Simulation summary

HSE06 ΔSCF on r2SCAN geometries predicts that a Zn atom (neighbours O at 1.92, 1.94, 1.96 and 2.15 Å; nearest metal In at 2.88 Å; 3.4 Å from the defect) at an O vacancy (charge +2; the missing O was bonded to 2 Ga and 1 Zn; nearest metals Zn at 1.8 Å, Ga at 2.2 Å, Ga at 2.3 Å, Zn at 2.9 Å and Zn at 3.4 Å) in amorphous InGaZnO4 (remark: not checked against measurements; a learned potential made the glass; without the cell's charged background, about 0.2 eV higher per unit of positive charge) has a XPS chemical shift ΔEb of the Zn 2p level relative to its mean in the defect-free film of -0.13 eV.
r2SCAN-D4//PBE0-D3(BJ) gives the gas-phase reaction AlCl2(OiPr) → AlHCl2 + Me2CO (remark: not checked against measurements) an enthalpy change of the reaction at 298 K of 178.3 kJ mol⁻¹.
r2SCAN+rVV10 predicts that the reaction [CH3O]* + Mo(NtBu)2(NMe2)2 → NMe2* + [CH3O]Mo(NtBu)2(NMe2) (Mo(NtBu)2(NMe2)2 = bis(tert-butylimido)bis(dimethylamido)molybdenum) at a full inhibitor layer of trimethoxy(propyl)silane (bound by Si(nPr)(OMe)3 → SiC5H13O2* + CH3O*; 1.7 per nm²) on TiN (100), bare (simulation cell cross-section 1.78 nm²) (remark: an unconfirmed saddle) has a reacting Mo···O separation at the transition state of 2.58 Å, a reacting N···Ti separation at the transition state of 4.03 Å, a reacting Mo···N separation at the transition state of 2.03 Å and a reacting O···Ti separation at the transition state of 2.57 Å.
RPBE-D3//r2SCAN+rVV10 gives SiMe3(NEt2) adsorbed on hydroxylated α-Al2O3(0001), with 15.3 bridging OH per nm² (coverage 0.73 per nm², intact) (remark: not checked against measurements) an E_ads (negative for stable adsorption) of -0.88 eV.
B2GP-PLYP-D3(BJ)//ωB97X-D3(BJ) predicts that the gas-phase dissociative ionization e⁻ + SiH3(SMe) → SiH3⁺ + SMe + 2 e⁻ (remark: not checked against measurements) has a thermochemical threshold at 0 K of 11.54 eV.
B2GP-PLYP-D3(BJ)//ωB97X-D3(BJ) predicts that gaseous TiOI (name: iodooxotitanium) (remark: not checked against measurements; probably a little low, as the bonds to iodine come out too short) has a negative-ion vertical detachment energy of 1.56 eV.
rev-vdW-DF2 with spin-orbit coupling predicts that an antiparallel SnS₂ homobilayer with the stacking sequence AbC AcB (registry given bottom first, anions in caps, symmetric dual-gate FET doping, electronic T = 300 K, frozen ions, top-minus-bottom vacuum offset with both sides extrapolated to the slab center (halfway between the outermost atoms)) (remark: the same calculation in r2SCAN+rVV10 missed its lab check) has an electrostatic potential difference across the stack at a hole concentration of 3×10¹³ cm⁻² of 5.7 mV, an electrostatic potential difference across the stack at a hole concentration of 1×10¹³ cm⁻² of 10.7 mV, an electrostatic potential difference across the stack at a hole concentration of 0.3×10¹³ cm⁻² of 15.5 mV, an electrostatic potential difference across the undoped stack of 18.8 mV, an electrostatic potential step Δφ at a 2D electron density of 0.3×10¹³ cm⁻² of 12.0 mV and an electrostatic potential step Δφ at a 2D electron density of 1×10¹³ cm⁻² of -0.3 mV.
LC-ωPBE-D3(BJ)/SMD//B3LYP-D4 predicts that the aqueous cleavage of the Si-N bond of Si(NH2)3-NHSiH3 (a cluster model of silicon nitride) by HF with acetic acid (3 further explicit waters, etchant at 1 mol/L, its parts already together, associative path) (remark: this method missed its lab check) has a relative Gibbs energy of the post-reaction complex (25 °C, separated reactants as zero) of -97.8 kJ mol⁻¹.
HSE06 (partly with r2SCAN force constants) + T-matrix and Boltzmann transport predicts that a substitutional Mo dopant (Mo_Si) in diamond cubic elemental silicon (charge q = 0, 2S = 2, n_def = 1×10²⁰ cm⁻³, T = 300 K, BTE-RTA) (remark: the same calculation in r2SCAN missed its lab check; leaves out scattering by the defect's spin or reorientation; from a small supercell, whose images affect the defect strongly) has an upper cutoff frequency for 50% of the cumulative phonon thermal conductivity of 1.5 THz and a mean free path below which phonons carry 50% of the heat of 1200 nm.
rev-vdW-DF2 predicts that loss of one Cl atom from adsorbed AlBr₂Cl to the surface, forming AlBr₂* and Cl*, on Al-terminated Al₃Ti(110) has a breaking Al-Cl bond distance at the TS of 3.10 Å, a magnitude of the TS imaginary frequency with the slab atoms held fixed of 69 cm⁻¹, a Q_ads^TS (Bader, net) of -1.48 e and a change in forward activation energy on including zero-point energy of -0.01 eV.
rev-vdW-DF2 with HSE06 band edges gives an Y-on-Zr substitution (Y_Zr) in monoclinic zirconium(IV) oxide (P2₁/c) (μi = μi(pure element) for every species) (remark: not checked against measurements) a defect formation energy E^f for a mid-gap Fermi level of 0.66 eV and an energetically most favorable charge state, Fermi level halfway between VBM and CBM of -1 e.
r2SCAN-D4//ωB97X-D3(BJ) predicts that the gas-phase dissociative electron attachment e⁻ + ZnHI → ZnH⁻ + I (remark: not checked against measurements) has a thermochemical threshold at 0 K of 2.66 eV.